Simulation summary

r²SCAN on r²SCAN+rVV10 geometries predicts that a surface Ta atom (bonded to H and 10 Ta, and to N of the adsorbate; level with the adsorbate-free surface's top heavy atom) beside the adsorbed product of the step NH3 → NH2* + H* (NH3 dissociates at a bond to H) on clean Ta(110) (coverage 0.81 per nm²) (remark: the product may have lower forms) has a ground-state QTAIM charge of Ta of 0.38 e and a Bader charge on core-ionised Ta, counting the hole's positive charge of -0.32 e.